Relaxed structures from a DFT study of interstitial O near the interface of amorphous Al2O3 on amorphous SiO2

They can include metastable forms and reference structures, such as a clean host or a free molecule. Learned potentials proposed many of the starting structures, and made any amorphous part.

A periodic cell (Al52O149Si35, charge -2), relaxed in r2SCAN:
236
Lattice="11 0 0 0 11 0 0 0 24.3453" pbc="T T T"
Al 5.296 0.934 0.088
Al 2.368 8.282 0.09
Al 2.535 2.945 0.154
Si 8.976 5.299 0.241
O 2.826 6.286 0.228
Si 6.98 7.469 0.307
O 1.079 1.998 0.394
O 4.09 2.168 0.506
Al 6.185 4.943 0.545
O 4.183 8.694 0.589
Al 0.753 0.265 0.743
O 2.182 10.21 0.727
Al 10.528 2.85 0.821
Al 10.079 7.702 0.981
O 9.559 1.48 1.175
O 7.834 4.404 1.202
O 8.189 8.203 1.198
O 5.992 6.602 1.326
O 9.752 6.039 1.564
Al 3.773 10.071 1.565
O 5.133 0.213 1.745
O 2.725 3.761 1.79
O 1.992 7.918 1.838
O 5.587 4.098 2.02
Al 2.486 6.261 1.991
Al 4.285 2.993 2.132
O 10.983 3.564 2.377
O 10.587 8.514 2.429
Al 8.569 1.238 2.543
O 0.528 10.905 2.516
O 7.547 10.814 2.719
Al 7.532 9.06 2.756
Al 1.314 9.255 2.754
Al 7.233 4.106 2.941
Al 10.381 5.164 2.966
Al 5.496 6.793 3.019
O 7.169 2.254 3.091
O 1.275 5.518 3.058
Al 5.979 0.863 3.21
Al 1.581 3.678 3.2
O 5.977 8.437 3.184
O 3.07 9.989 3.186
O 3.771 6.396 3.257
O 4.48 2.049 3.623
O 8.845 4.375 3.72
Al 0.343 0.905 3.93
O 1.709 1.991 3.896
O 9.617 1.367 3.981
O 6.43 5.574 3.996
O 8.525 8.472 4.069
Al 10.271 8.028 4.188
O 10.194 6.306 4.298
O 0.983 8.635 4.441
O 2.791 4.056 4.5
Al 3.909 10.329 4.659
O 5.592 10.89 4.676
Al 3.049 5.748 4.781
Al 3.222 2.349 4.981
Al 9.163 5.228 5.32
Al 9.42 2.392 5.405
O 10.924 3.267 5.447
O 0.284 10.936 5.477
O 3.058 0.563 5.631
O 3.582 8.837 5.588
Al 7.935 8.247 5.741
Al 6.257 5.946 5.783
O 4.419 5.734 5.865
Al 1.877 8.378 5.889
O 8.063 6.432 6.033
O 8.412 3.68 6.093
O 2.002 6.637 6.091
O 7.998 10.054 6.116
Al 6.53 0.056 6.214
O 6.146 7.736 6.181
O 9.894 8.377 6.192
Al 9.734 10.419 6.425
Al 1.64 0.18 6.582
O 9.497 1.24 6.743
O 6.579 1.682 6.666
O 3.567 2.971 6.726
O 10.343 5.493 6.707
Al 4.748 8.537 6.855
Al 10.996 3.932 7.027
O 6.127 4.622 7.075
Al 7.141 3.19 7.171
O 5.611 10.015 7.245
Al 4.356 4.571 7.284
O 1.713 9.526 7.327
Al 9.83 6.955 7.543
O 1.293 1.461 7.726
O 1.56 4.257 7.696
Al 1.843 5.981 7.774
O 10.142 10.486 8.185
Al 10.517 1.315 8.312
Al 2.525 2.824 8.251
O 10.155 3.116 8.39
O 3.523 5.892 8.352
O 0.475 6.972 8.449
O 8.785 8.12 8.526
O 4.016 8.749 8.508
O 8.732 5.692 8.752
O 7.382 3.298 8.987
O 4.257 3.653 9.019
Al 2.438 9.373 8.986
Al 5.715 9.607 8.977
Al 8.94 9.718 9.203
Al 9.003 4.054 9.345
O 7.325 10.398 9.314
Al 7.767 6.999 9.405
O 6.239 7.924 9.636
O 5.052 0.107 9.719
Al 5.849 3.661 9.849
O 1.939 2.727 9.952
O 2.427 10.838 9.971
Al 3.712 5.328 10.129
O 10.831 1.032 10.177
O 1.752 5.447 10.231
Al 0.685 6.872 10.219
O 1.905 8.205 10.299
O 5.634 5.295 10.424
Al 6.665 0.64 10.508
Al 1.579 1.229 10.802
O 9.514 9.86 10.825
O 8.287 1.22 10.936
O 9.785 4.144 10.906
O 5.912 2.405 11.118
O 7.803 6.748 11.145
O 4.014 6.866 11.126
Al 4.019 10.807 11.106
Si 9.648 0.406 11.195
Al 5.874 6.97 11.226
O 10.35 7.242 11.211
Al 1.52 3.948 11.297
Si 2.929 7.968 11.619
O 3.327 4.141 11.71
O 3.679 9.312 11.9
O 5.816 10.9 11.941
O 3.096 0.975 12.063
O 0.942 2.337 12.203
Si 9.073 7.064 12.159
O 7.59 3.974 12.259
Si 9.176 4.273 12.4
Si 6.431 2.952 12.613
O 10.177 0.594 12.712
O 0.903 4.905 12.656
O 1.999 7.349 12.77
O 6.033 7.742 12.809
O 9.266 5.735 13.06
O 8.597 8.226 13.178
Si 10.779 1.977 13.316
Si 3.702 4.019 13.302
O 9.725 3.168 13.413
O 5.31 3.852 13.361
Si 6.097 0.225 13.501
O 6.856 1.675 13.519
Si 1.635 5.97 13.586
Si 3.24 1.091 13.698
Si 7.096 8.388 13.83
O 3.111 2.673 14.017
O 3.069 5.301 14.072
O 6.901 10 14.129
O 4.654 0.482 14.185
O 2.126 0.189 14.428
O 0.662 6.427 14.773
O 0.135 1.698 14.857
O 7.035 7.716 15.3
Si 1.084 0.624 15.598
Si 10.963 6.543 16.211
O 0.304 10.375 16.21
O 9.765 5.471 16.447
O 10.343 8.021 16.451
O 1.889 1.373 16.749
Si 6.842 7.844 16.905
O 1.105 6.277 17.297
O 5.385 7.284 17.297
Si 10.706 9.345 17.311
O 7.077 9.433 17.315
O 8.135 1.204 17.587
O 7.821 6.77 17.632
O 1.541 3.735 17.679
Si 8.83 5.524 17.783
O 8.139 4.032 17.915
O 3.097 8.168 17.902
O 9.438 10.002 18.043
Si 1.793 2.214 18.108
O 3.439 5.561 18.109
Si 7.953 10.606 18.08
Si 1.869 5.219 18.224
Si 4.172 7.02 18.332
O 0.691 8.96 18.512
Si 7.976 2.54 18.574
O 3.2 2.071 18.894
O 2.689 10.527 18.908
O 9.761 5.958 19.049
Si 2.231 8.982 18.989
O 0.647 1.6 19.104
O 6.498 2.292 19.216
O 7.289 10.797 19.552
O 1.214 5.288 19.717
Si 3.276 0.722 19.805
O 9.045 2.5 19.807
O 4.544 7.129 19.865
O 4.788 0.396 20.112
Si 6.283 0.946 20.131
Si 10.763 5.701 20.305
O 2.43 8.369 20.451
Si 0.682 1.16 20.691
O 10.809 10.85 21.04
O 2.258 0.948 21.064
Si 9.593 3.069 21.239
O 9.945 4.623 21.173
Si 3.748 7.717 21.273
O 0.061 6.888 21.365
O 0 2.334 21.567
O 6.51 1.335 21.651
O 5.061 8.61 21.713
O 3.447 6.225 21.955
O 9.706 8.873 22.286
O 8.486 2.814 22.379
Si 10.027 10.453 22.432
O 8.616 0.207 22.567
Si 10.575 7.593 22.716
Si 7.653 1.474 22.773
O 3.102 8.541 22.847
O 2.501 4.066 23.222
Si 3.458 5.368 23.313
Si 4.732 9.084 23.285
O 4.738 10.709 23.406
O 4.942 4.873 23.716
O 9.646 6.686 23.681
O 10.88 10.699 23.736
O 6.316 8.566 23.767
O 7.488 6.035 23.938
O 0.537 8.014 24.006
O 9.977 4.127 24.13
O 6.875 1.594 24.168

A periodic cell (Al52O149Si35, charge -1, net moment 1 μB), relaxed in r2SCAN:
236
Lattice="11 0 0 0 11 0 0 0 24.3453" pbc="T T T"
Al 5.468 0.996 0.139
Al 2.56 2.78 0.081
O 0.954 2.045 0.218
O 3.06 6.022 0.315
Si 6.963 7.557 0.264
Si 8.764 5.251 0.383
O 3.97 8.886 0.402
O 4.234 2.21 0.457
Al 5.901 4.916 0.611
Al 10.509 2.914 0.794
O 2.348 10.803 0.841
Al 0.635 0.443 0.956
O 7.558 4.41 1.141
O 5.954 6.624 1.218
Al 9.797 7.764 1.19
O 9.745 1.399 1.273
O 8.053 8.344 1.263
O 1.758 8.228 1.472
O 9.442 6.069 1.648
Al 3.781 10.14 1.647
O 2.603 3.456 1.746
O 5.179 0.233 1.77
Al 2.355 6.569 1.785
Al 4.2 2.915 2.145
O 5.377 4.169 2.116
O 10.873 3.589 2.384
Al 8.569 1.265 2.569
O 10.482 8.502 2.576
O 1.182 5.607 2.74
O 0.499 10.876 2.653
Al 7.423 9.111 2.839
Al 1.221 9.23 2.845
O 7.542 10.857 2.805
Al 10.31 5.21 2.934
Al 5.367 6.858 2.932
O 7.121 2.299 3.02
Al 7.097 4.164 2.974
Al 1.524 3.743 3.097
O 5.82 8.514 3.062
O 3.6 6.612 3.179
O 3.044 9.885 3.223
Al 5.962 0.891 3.268
O 4.433 2.026 3.657
O 8.727 4.441 3.681
O 1.62 2.055 3.915
O 6.321 5.668 3.931
Al 0.291 0.938 4.03
O 9.557 1.383 4.035
O 8.4 8.402 4.107
O 10.215 6.261 4.332
Al 10.191 7.997 4.311
O 2.713 4.148 4.388
O 0.953 8.582 4.494
Al 3.019 5.827 4.717
Al 3.867 10.322 4.693
O 5.559 10.87 4.697
Al 3.122 2.395 4.957
Al 9.121 5.196 5.321
Al 9.358 2.347 5.497
O 10.856 3.217 5.504
O 0.227 10.923 5.533
O 2.983 0.57 5.612
O 3.554 8.838 5.635
Al 6.199 5.964 5.745
O 4.374 5.744 5.804
Al 7.876 8.221 5.8
Al 1.86 8.37 5.941
O 7.999 6.397 6.004
O 8.348 3.666 6.076
O 1.968 6.626 6.085
O 7.965 10.033 6.145
Al 6.501 0.044 6.238
O 6.101 7.738 6.202
O 9.842 8.34 6.201
Al 9.689 10.404 6.486
Al 1.604 0.175 6.616
O 6.548 1.685 6.626
O 3.484 3.009 6.668
O 10.29 5.468 6.718
O 9.43 1.206 6.822
Al 4.716 8.539 6.902
O 6.067 4.623 7.024
Al 10.951 3.915 7.065
Al 7.077 3.198 7.166
Al 4.303 4.58 7.239
O 5.583 10.016 7.274
O 1.683 9.522 7.357
Al 9.806 6.913 7.588
O 1.26 1.459 7.749
O 1.516 4.25 7.716
Al 1.815 5.967 7.767
O 10.134 10.452 8.229
Al 2.497 2.827 8.26
O 3.502 5.886 8.323
Al 10.492 1.298 8.368
O 10.108 3.097 8.418
O 0.455 6.959 8.444
O 8.759 8.104 8.533
O 3.988 8.755 8.544
O 8.702 5.673 8.745
O 7.322 3.298 8.973
O 4.211 3.62 8.977
Al 2.411 9.382 9.015
Al 5.699 9.606 9.006
Al 8.928 9.691 9.253
O 7.313 10.376 9.347
Al 8.951 4.034 9.367
Al 7.732 6.976 9.395
O 6.21 7.902 9.61
O 5.044 0.119 9.726
Al 5.787 3.632 9.845
O 1.907 2.724 9.961
O 2.412 10.851 9.981
Al 3.674 5.33 10.117
O 10.817 1.023 10.211
O 1.742 5.441 10.216
Al 0.671 6.861 10.217
O 1.87 8.207 10.303
O 5.582 5.274 10.398
Al 6.654 0.636 10.528
Al 1.567 1.231 10.829
O 8.275 1.224 10.941
O 9.744 4.128 10.92
O 9.501 9.859 10.869
O 5.895 2.399 11.13
O 7.762 6.703 11.127
O 3.98 6.866 11.1
Al 4.008 10.816 11.112
Si 9.63 0.407 11.232
Al 5.835 6.951 11.194
O 10.305 7.222 11.161
Al 1.502 3.941 11.297
Si 2.909 7.972 11.613
O 3.307 4.131 11.708
O 3.658 9.315 11.888
O 5.798 10.893 11.951
O 3.089 0.984 12.068
Si 9.041 7.048 12.126
O 0.929 2.336 12.227
O 7.575 3.962 12.296
Si 9.16 4.269 12.424
Si 6.412 2.941 12.63
O 0.877 4.917 12.632
O 5.989 7.766 12.742
O 10.148 0.61 12.751
O 1.982 7.351 12.761
O 9.247 5.744 13.056
O 8.568 8.245 13.099
Si 3.68 4.007 13.304
Si 10.774 1.984 13.354
O 5.286 3.841 13.367
Si 6.075 0.211 13.514
O 6.837 1.659 13.53
O 9.732 3.186 13.451
Si 1.618 5.969 13.568
Si 3.224 1.086 13.704
Si 7.071 8.378 13.758
O 3.09 2.667 14.031
O 3.045 5.295 14.064
O 6.868 9.971 14.134
O 4.634 0.473 14.198
O 2.106 0.168 14.408
O 0.643 6.433 14.745
O 0.149 1.695 14.894
O 7.042 7.598 15.172
Si 1.069 0.566 15.594
O 0.268 10.294 16.137
Si 10.96 6.462 16.191
O 9.774 5.364 16.369
O 10.355 7.93 16.51
O 1.889 1.201 16.806
Si 6.861 7.723 16.766
O 1.13 6.161 17.239
O 5.37 7.24 17.152
O 7.166 9.296 17.154
Si 10.743 9.287 17.296
O 7.746 6.583 17.498
O 8.124 1.086 17.551
O 1.762 3.626 17.668
Si 8.823 5.405 17.695
O 8.196 3.892 17.918
O 3.224 8.273 17.946
O 9.479 9.929 18.047
Si 7.971 10.468 17.979
Si 1.969 2.104 18.125
Si 1.876 5.138 18.215
O 3.423 5.601 18.159
Si 4.22 7.022 18.243
O 0.79 9.002 18.48
Si 8.066 2.396 18.577
O 3.423 1.878 18.802
O 9.748 5.972 18.904
Si 2.28 8.944 19.074
O 0.861 1.608 19.221
O 6.671 2.148 19.393
O 2.753 10.438 19.395
O 7.216 10.547 19.403
O 9.211 2.3 19.739
O 1.12 5.164 19.659
O 4.747 7.056 19.774
Si 3.447 0.759 19.989
Si 6.476 0.742 20.21
Si 10.662 5.652 20.205
O 4.929 0.424 20.402
O 2.425 8.014 20.386
Si 0.939 1.378 20.843
O 9.723 4.599 20.977
Si 9.615 3.03 21.146
Si 3.769 7.351 21.057
O 2.524 1.359 21.195
O 10.893 6.779 21.297
O 0.271 0.016 21.385
O 0.098 2.538 21.572
O 7.071 0.757 21.675
O 3.36 6.053 21.902
O 4.643 8.328 21.963
O 10.005 8.965 22.158
O 8.532 2.752 22.303
Si 10.968 7.713 22.6
Si 10.417 10.429 22.63
O 3.036 9.934 22.759
Si 7.939 1.355 22.869
O 1.472 8.065 22.998
O 9.181 0.347 23.058
O 2.585 3.917 23.169
Si 3.494 5.239 23.302
Si 4.698 9.287 23.276
O 5.112 10.843 23.306
O 5.068 4.83 23.496
O 6.256 8.624 23.725
O 7.815 6.321 23.897
O 10.292 7.218 23.986
O 0.256 10.244 24.041
O 7.079 1.58 24.208
O 9.821 4.198 24.189
Al 2.067 9.226 24.174

A periodic cell (Al52O149Si35), relaxed in r2SCAN:
236
Lattice="11 0 0 0 11 0 0 0 24.3453" pbc="T T T"
Al 2.143 8.802 0.028
Al 5.367 1.069 0.1
Al 2.413 2.835 0.095
O 10.43 9.949 0.211
O 0.894 1.947 0.299
O 2.976 6.182 0.299
Si 7.037 7.487 0.278
O 3.952 8.959 0.292
Si 8.846 5.292 0.43
O 4.035 2.158 0.453
Al 5.946 4.87 0.585
O 2.07 10.521 0.648
Al 10.463 2.889 0.834
Al 0.393 0.311 0.966
Al 9.883 7.96 1.115
O 7.605 4.449 1.157
O 5.977 6.597 1.19
O 8.054 8.383 1.217
O 9.64 1.388 1.252
O 1.786 8.095 1.616
Al 3.631 10.266 1.558
O 5.094 0.25 1.703
O 2.541 3.573 1.74
O 9.483 6.18 1.651
Al 2.353 6.43 1.901
Al 4.117 2.947 2.136
O 5.379 4.115 2.054
O 10.83 3.586 2.406
Al 8.52 1.255 2.6
O 10.495 8.519 2.622
O 0.494 10.891 2.689
O 1.151 5.571 2.845
Al 7.407 9.104 2.836
O 7.474 10.853 2.76
Al 10.276 5.24 2.945
Al 5.378 6.82 2.938
Al 1.194 9.231 2.903
O 7.09 2.295 3.028
Al 7.096 4.152 2.981
O 5.809 8.48 3.004
Al 5.905 0.896 3.234
Al 1.471 3.724 3.154
O 3.622 6.53 3.207
O 3.005 9.948 3.155
O 4.388 2.016 3.611
O 8.716 4.458 3.677
O 1.62 2.043 3.899
O 6.304 5.624 3.924
O 9.529 1.373 4.041
Al 0.274 0.953 4.064
O 8.379 8.395 4.095
Al 10.178 7.996 4.336
O 2.714 4.12 4.403
O 10.195 6.266 4.357
O 0.959 8.571 4.533
Al 3.838 10.315 4.662
O 5.527 10.864 4.658
Al 3.012 5.791 4.778
Al 3.117 2.378 4.969
Al 9.107 5.196 5.335
Al 9.347 2.33 5.518
O 10.866 3.173 5.502
O 0.212 10.921 5.543
O 2.962 0.554 5.592
O 3.546 8.827 5.596
O 4.382 5.721 5.824
Al 6.196 5.95 5.756
Al 7.866 8.218 5.798
O 7.982 6.392 6.005
Al 1.864 8.344 5.975
O 8.351 3.662 6.067
O 1.978 6.605 6.13
O 7.954 10.036 6.115
Al 6.489 0.044 6.205
O 6.086 7.738 6.163
O 9.819 8.34 6.201
Al 9.674 10.395 6.497
Al 1.597 0.157 6.623
O 6.551 1.691 6.561
O 3.501 2.984 6.667
O 10.281 5.449 6.725
O 9.414 1.194 6.84
Al 4.712 8.546 6.877
O 6.08 4.612 7.028
Al 10.969 3.903 7.057
Al 7.083 3.183 7.161
O 5.58 10.019 7.249
Al 4.319 4.558 7.264
O 1.692 9.511 7.362
Al 9.802 6.893 7.611
O 1.264 1.451 7.743
O 1.537 4.238 7.698
Al 1.829 5.95 7.839
O 10.144 10.438 8.23
Al 2.511 2.811 8.255
O 3.53 5.875 8.342
Al 10.498 1.29 8.374
O 10.122 3.092 8.41
O 0.447 6.957 8.459
O 8.757 8.099 8.537
O 3.995 8.748 8.52
O 8.7 5.673 8.757
O 7.342 3.286 8.962
O 4.24 3.603 8.965
Al 2.427 9.379 9.018
Al 5.713 9.606 8.988
Al 8.938 9.684 9.26
O 7.328 10.381 9.318
Al 8.969 4.029 9.364
Al 7.731 6.978 9.414
O 6.215 7.915 9.627
O 5.063 0.121 9.701
Al 5.81 3.64 9.837
O 1.915 2.733 9.945
O 2.43 10.857 9.962
Al 3.702 5.339 10.133
O 10.836 1.013 10.206
O 1.747 5.456 10.185
Al 0.669 6.877 10.237
O 1.886 8.21 10.306
O 5.606 5.284 10.395
Al 6.675 0.642 10.504
Al 1.587 1.238 10.814
O 8.296 1.233 10.913
O 9.792 4.152 10.905
O 9.498 9.86 10.878
O 5.914 2.398 11.109
O 7.772 6.731 11.15
O 3.997 6.873 11.12
Al 4.033 10.827 11.088
Si 9.643 0.41 11.228
Al 5.851 6.965 11.225
O 10.313 7.25 11.187
Al 1.508 3.953 11.278
Si 2.926 7.987 11.619
O 3.325 4.147 11.675
O 3.679 9.333 11.874
O 5.825 10.898 11.931
O 3.126 1.02 12.019
O 0.944 2.351 12.206
O 7.604 3.969 12.237
Si 9.049 7.069 12.153
Si 9.184 4.287 12.402
Si 6.446 2.949 12.599
O 0.916 4.941 12.621
O 10.159 0.626 12.744
O 1.998 7.376 12.771
O 6.003 7.758 12.793
O 9.264 5.751 13.061
O 8.575 8.242 13.155
Si 10.787 2.006 13.33
O 5.322 3.855 13.33
Si 3.719 4.02 13.268
O 9.742 3.203 13.431
Si 6.095 0.23 13.493
O 6.866 1.673 13.508
Si 1.672 5.977 13.564
Si 3.247 1.109 13.654
Si 7.075 8.399 13.803
O 3.115 2.687 13.993
O 3.11 5.315 14.03
O 6.882 10.002 14.136
O 4.647 0.495 14.166
O 2.102 0.181 14.305
O 0.747 6.398 14.793
O 0.173 1.738 14.87
O 7.027 7.696 15.26
Si 1.116 0.605 15.519
O 0.313 10.362 16.116
Si 0.052 6.492 16.221
O 9.88 5.39 16.433
O 10.408 7.964 16.436
O 2.028 1.273 16.653
Si 6.91 7.79 16.86
Si 10.757 9.327 17.224
O 1.191 6.248 17.333
O 5.474 7.204 17.317
O 7.136 9.366 17.317
O 7.885 6.688 17.532
O 8.196 1.137 17.555
O 1.852 3.707 17.587
Si 8.895 5.455 17.725
O 8.237 3.953 17.888
O 3.251 8.219 17.905
Si 2.055 2.168 17.971
O 9.509 9.952 18.008
Si 8.026 10.544 18.05
Si 1.924 5.171 18.265
O 3.478 5.617 18.344
Si 4.273 7.04 18.348
O 0.788 9.006 18.405
Si 8.075 2.47 18.54
O 3.472 1.925 18.722
O 0.899 1.638 19.004
O 9.768 5.934 19.005
Si 2.273 8.941 18.959
O 6.602 2.248 19.209
O 2.797 10.434 19.166
O 7.406 10.732 19.548
O 1.136 5.084 19.694
Si 3.484 0.722 19.814
O 9.133 2.375 19.796
O 4.735 7.236 19.906
Si 6.456 0.915 20.138
O 4.963 0.355 20.22
Si 10.702 5.603 20.279
O 2.333 8.072 20.326
Si 0.966 1.367 20.605
O 0.073 10.997 20.924
O 2.518 1.184 21.053
O 9.776 4.583 21.134
Si 3.652 7.513 21.095
Si 9.719 2.991 21.188
O 0.008 6.775 21.318
O 0.267 2.568 21.387
O 6.789 1.328 21.634
O 3.346 6.221 21.993
O 4.235 8.709 22.017
O 9.817 8.85 22.208
O 0.138 0.108 22.408
O 8.898 2.491 22.486
Si 10.976 7.744 22.584
Si 7.773 1.406 22.884
O 1.423 8.396 22.896
Si 9.884 10.214 23.026
O 8.472 10.956 23.061
O 2.487 4.017 23.216
Si 3.437 5.312 23.34
Si 4.938 9.259 23.329
O 5.113 10.828 23.299
O 4.992 4.853 23.538
O 6.311 8.435 23.581
O 7.906 6.318 23.876
O 10.48 7.175 24.014
O 6.912 1.799 24.19
O 9.88 4.224 24.235

A periodic cell (Al52O149Si35), relaxed in r2SCAN:
236
Lattice="11 0 0 0 11 0 0 0 24.3453" pbc="T T T"
Al 2.512 8.19 0.122
Al 5.277 1.041 0.155
Al 2.453 2.948 0.177
O 3.007 6.259 0.206
Si 7.166 7.348 0.234
O 1.058 1.914 0.428
Si 8.973 5.107 0.396
O 4.276 8.667 0.356
O 3.947 2.116 0.614
Al 6.08 4.66 0.551
O 2.348 10.113 0.592
Al 0.907 0.141 0.739
Al 10.514 2.765 0.872
O 6.114 6.437 1.131
O 9.337 1.599 1.195
O 7.739 4.332 1.171
Al 9.899 7.765 1.167
O 8.122 8.245 1.245
O 9.706 6.019 1.566
Al 3.868 9.958 1.591
O 5.138 0.177 1.736
O 1.905 7.804 1.734
O 2.632 3.858 1.779
Al 2.447 6.085 1.948
O 5.487 4.028 2.066
Al 4.13 2.984 2.238
O 10.956 3.557 2.387
O 0.664 10.801 2.491
Al 8.506 1.238 2.611
O 10.547 8.503 2.564
Al 1.304 9.095 2.836
Al 7.421 9.059 2.801
O 7.489 10.807 2.768
Al 5.471 6.701 2.868
O 5.823 8.396 2.903
Al 7.17 4.072 3.014
Al 10.354 5.152 3.003
O 1.238 5.506 3.133
O 7.104 2.24 3.17
O 3.748 6.328 3.169
O 3.098 9.798 3.157
Al 5.921 0.843 3.265
Al 1.493 3.649 3.29
O 4.423 1.964 3.64
O 8.803 4.361 3.682
Al 0.359 0.796 3.907
O 1.679 1.944 3.879
O 6.4 5.566 3.92
O 9.65 1.322 3.96
O 8.398 8.401 4.08
O 10.126 6.287 4.308
Al 10.202 8.008 4.311
O 2.828 3.995 4.443
O 0.989 8.526 4.5
Al 3.869 10.223 4.677
O 5.548 10.791 4.67
Al 3.01 5.713 4.76
Al 3.19 2.28 5.01
Al 9.123 5.194 5.336
Al 9.455 2.37 5.381
O 10.927 3.322 5.375
O 0.264 10.857 5.454
O 3.003 0.481 5.593
O 3.552 8.758 5.623
Al 6.212 5.924 5.746
O 4.398 5.682 5.808
Al 7.886 8.208 5.79
O 8.404 3.63 6.045
O 7.996 6.383 6.008
Al 1.86 8.29 5.97
O 1.986 6.551 6.125
O 6.097 7.717 6.14
O 7.975 10.031 6.112
Al 6.498 0.011 6.219
O 9.847 8.343 6.173
Al 9.7 10.413 6.433
Al 1.604 0.115 6.591
O 6.559 1.653 6.591
O 9.525 1.231 6.713
O 3.548 2.911 6.701
O 10.302 5.471 6.707
Al 4.723 8.492 6.902
Al 0.005 3.926 7.002
O 6.107 4.572 7.005
Al 7.129 3.15 7.134
Al 4.342 4.527 7.256
O 5.587 9.977 7.252
O 1.681 9.482 7.354
Al 9.82 6.907 7.599
O 1.281 1.429 7.698
O 1.573 4.214 7.67
Al 1.854 5.929 7.857
O 10.113 10.476 8.179
Al 10.517 1.304 8.322
Al 2.528 2.78 8.255
O 3.565 5.87 8.326
O 10.148 3.106 8.352
O 0.462 6.956 8.446
O 8.752 8.114 8.498
O 3.988 8.743 8.533
O 8.72 5.689 8.738
O 7.374 3.283 8.941
O 4.254 3.611 8.977
Al 2.42 9.377 9.02
Al 5.69 9.61 8.998
Al 8.915 9.708 9.212
Al 8.995 4.04 9.323
O 7.304 10.396 9.313
Al 7.739 6.99 9.393
O 6.215 7.915 9.606
O 5.032 0.119 9.714
Al 5.845 3.649 9.816
O 1.924 2.709 9.942
O 2.41 10.853 9.976
Al 3.725 5.32 10.119
O 1.753 5.442 10.138
O 10.817 1.032 10.17
Al 0.675 6.869 10.225
O 1.891 8.197 10.301
O 5.626 5.288 10.38
Al 6.648 0.652 10.507
Al 1.56 1.228 10.828
O 9.501 9.863 10.824
O 8.274 1.225 10.925
O 9.788 4.146 10.876
O 5.9 2.414 11.097
O 7.779 6.745 11.127
O 4.001 6.851 11.119
Al 4.008 10.829 11.119
Si 9.633 0.41 11.195
Al 5.858 6.972 11.21
O 10.318 7.25 11.167
Al 1.501 3.954 11.262
Si 2.931 7.97 11.613
O 3.305 4.15 11.678
O 3.696 9.307 11.862
O 5.786 10.937 11.941
O 3.042 0.943 12.107
Si 9.054 7.074 12.134
O 0.924 2.368 12.197
O 7.583 3.991 12.203
Si 9.167 4.287 12.369
Si 6.42 2.983 12.587
O 0.885 4.967 12.579
O 10.176 0.608 12.706
O 1.991 7.381 12.766
O 6.021 7.792 12.762
O 9.255 5.748 13.032
O 8.592 8.252 13.134
Si 10.762 1.999 13.31
O 5.299 3.898 13.316
Si 3.689 4.036 13.276
O 9.706 3.188 13.393
Si 6.087 0.265 13.498
O 6.838 1.717 13.507
Si 1.613 5.993 13.557
Si 3.227 1.102 13.739
Si 7.091 8.437 13.773
O 3.114 2.695 14.007
O 3.039 5.311 14.042
O 6.919 10.044 14.095
O 4.65 0.497 14.2
O 2.138 0.239 14.551
O 0.639 6.444 14.746
O 0.117 1.736 14.854
O 7.024 7.76 15.239
Si 1.028 0.674 15.654
Si 10.915 6.565 16.169
O 0.225 10.418 16.235
O 9.717 5.483 16.361
O 10.286 8.041 16.427
Si 6.806 7.875 16.827
O 1.736 1.423 16.874
O 5.324 7.331 17.178
O 1.056 6.32 17.273
O 7.036 9.445 17.307
Si 10.636 9.356 17.305
O 7.72 6.747 17.542
O 8.127 1.203 17.636
Si 8.748 5.518 17.669
O 1.558 3.816 17.824
O 8.079 4.021 17.835
O 3.162 8.387 17.913
O 9.382 9.979 18.099
Si 7.901 10.607 18.104
Si 1.727 2.277 18.222
Si 1.783 5.338 18.304
O 3.349 5.75 18.265
Si 4.174 7.163 18.273
O 0.65 8.945 18.486
Si 7.914 2.568 18.562
O 9.66 5.981 18.923
O 3.143 2.05 18.973
Si 2.156 8.988 19.021
O 6.413 2.31 19.163
O 0.587 1.723 19.264
O 2.509 10.52 19.303
O 7.168 10.809 19.557
O 1.072 5.462 19.769
O 4.739 7.295 19.8
O 8.929 2.612 19.854
Si 3.181 0.796 19.999
Si 6.209 1.005 20.128
Si 10.572 5.877 20.245
O 4.707 0.456 20.271
O 2.375 8.063 20.33
Si 0.611 1.396 20.871
Si 3.72 7.522 21.066
Si 9.47 3.279 21.245
O 9.767 4.834 21.162
O 10.652 7.159 21.193
O 10.709 0.147 21.343
O 2.194 1.184 21.26
O 6.516 1.466 21.618
O 10.903 2.625 21.648
O 3.576 6.139 21.896
O 4.428 8.657 21.99
O 9.443 9.159 22.289
O 8.35 3.107 22.404
O 1.083 9.039 22.402
Si 10.686 8.128 22.46
Si 9.851 10.681 22.66
Si 7.522 1.782 22.816
O 1.962 7.942 22.834
O 8.516 0.531 22.899
O 2.521 4.047 23.229
Si 3.532 5.297 23.269
Si 5.124 9.137 23.334
O 5.206 10.717 23.415
O 6.52 8.319 23.503
O 5.029 4.763 23.58
O 8.105 6.204 23.865
O 10.585 7.541 23.963
O 10.673 10.638 24.034
O 6.631 2.057 24.141
O 10.063 4.111 24.19
